r²SCAN gives tetragonal Y4SiAs2Se [I-4m2, no. 119] a C11 of 185 GPa, a C12 of 24.6 GPa, a C13 of 25.4 GPa, a C33 of 184 GPa, a C44 of 41.8 GPa and a C66 of 38.0 GPa. r²SCAN predicts that the Mössbauer hyperfine parameters of 119Sn in tetragonal Sr2RhIr3Sn4 [P-4m2, no. 115] has a site-averaged isomer shift δ_IS (CaSnO3 or SnO2 reference) of 1.62 mm/s. HSE06 predicts that tetragonal Mg14CoMnO16 [P4/mmm, no. 123] has a largest magnitude of the magnetisation integrated over one Mn-centred atomic sphere of 4.15 Bohr magnetons and a largest magnitude of the magnetisation integrated over one Co-centred atomic sphere of 2.61 Bohr magnetons. r²SCAN+rVV10 shifted to the HSE06 gap predicts that monoclinic Na2Cd3Cl8 [C2/m, no. 12] has a zero-frequency electronic refractive index of 1.74, a high-frequency dielectric constant of 3.01, a 589 nm refractive index of 1.76, a birefringence in the long-wavelength limit of 0.008, a Δn at 589 nm of 0.008 and an Abbe number of 39.